{"compound": "(0001) surface of β-Si3N4 with 6.0 OH and 6.0 NH groups per square nanometre", "system": "reaction O-H* + Ru(EtCp)2 → O-Ru(EtCp)* + EtCpH (Ru(EtCp)2 = bis(ethylcyclopentadienyl)ruthenium) at a full inhibitor layer of bis(dimethylamino)dimethylsilane (bound by SiMe2(NMe2)2 + H* → SiC4H12N* + C2H7N; 2.0 per nm²), less one molecule per cell,, 1.50 nm² periodic slab model", "method": "r²SCAN+rVV10", "remark": "not checked against measurements; from a constrained structure, not a true saddle; the slab has a lower form", "apparent activation energy relative to the separated reactants [eV]": 0.31, "activation barrier relative to the adsorbed state [eV]": 1.46, "increase in TS energy caused by the inhibitor, relative to the uninhibited surface, each at its best site [eV]": -0.54}
{"compound": "cyclo[CH2CH2CH2CH2CH2CH]* → cyclo[CH2CH2CH2CH2CHCH]* + H* on Ru(10-11)", "method": "r²SCAN+rVV10//rev-vdW-DF2", "remark": "not checked against measurements", "reaction energy with each species adsorbed separately [eV]": -0.61}